Simulation summary

Task: estimate the PBEsol result for Fe substituting for Ir (next to 6 Cu and 6 Ir) in Ir3Cu2 (R-3m) (1 in 21).
Answer: cell length a 2.667 angstrom, c-axis lattice parameter 31.93 angstrom, avg. dopant–NN distance (12 neighbors) 2.620 angstrom and volumetric strain based on volume per atom -0.527 %

Task: estimate the r2SCAN+rVV10 result for the (110) Pb2S3Se3Sn4 surface (P2/m) (10.8 Å film).
Answer: ionization potential (IP) 4.70 eV

Q: What does HISS give for the (100) AgBaFS surface (P4/nmm) (4.2 Å film)?
A: The electron affinity χ is 2.51 eV.

Task: estimate the PBEsol result for intermetallic CoNiCu6 (P3m1).
Answer: elastic modulus C13 107.0 GPa, elastic modulus C33 319.1 GPa, elastic modulus C44 52.48 GPa, highest spin moment of any atom 1.578 μ_B, Poisson's ratio (Voigt–Reuss–Hill average) 0.339 and polycrystalline longitudinal sound velocity 5.378 km s⁻¹